DFT results

zinc-blende silicon carbide (+3% biaxial strain in the (111) plane) was studied in PBE0@PBE, where its calculated VBM–CBM gap equals 2.7 eV. When unstrained SiC (β, sphalerite, F-43m) is measured, the band gap is 2.3 eV (298 K). Within DFT (LDA), NbW$_{3}$S$_{8}$ in Imm2, No. 44 (-1% biaxial strain in the (010) plane) is found to have a calculated VBM–CBM gap of 0.0 eV. Within DFT (LDA), lithium hydroxide (LiOH) in P4/nmm, No. 129 (-1.5% uniaxial strain along [100]) is found to have a calculated VBM–CBM gap of 4.2 eV. W$_{3}$MoS$_{2}$Se$_{6}$ in P3m1, No. 156 was studied in rev-vdW-DF2, where its calculated VBM–CBM gap equals 0.8 eV. Within PBE+D3(BJ), In3GaS4 in Pm is found to have a calculated VBM–CBM gap of 0.8 eV. Mg3PSb in P3m1 was studied in DFT-PBE, where its calculated VBM–CBM gap equals 0.7 eV. Within r2SCAN+rVV10, ordered In$_{0.25}$Ga$_{0.75}$Te in P3m1, No. 156 is found to have a calculated VBM–CBM gap of 0.4 eV. Within WC, ordered Sn$_{0.5}$Si$_{0.5}$C in P$\bar{4}$m2, No. 115 (+1% biaxial strain in the (100) plane) is found to have a calculated VBM–CBM gap of 1.0 eV.